DFT results

| crystal | symmetry | system | method | calculated minimum direct band gap [eV] | measured |
|---|---|---|---|---|---|
| ZrO2 | P42/nmc | +1% uniaxial strain along [001], other dimensions held | HSE06@PBE | 6.208 | ZrO2 (tetragonal, P42/nmc): smallest direct gap 5.87 eV (film, nanostructure, 5 nm layers in Al2O3 nanolaminate, Al2O3 absorption subtracted, optical transmission and reflection) |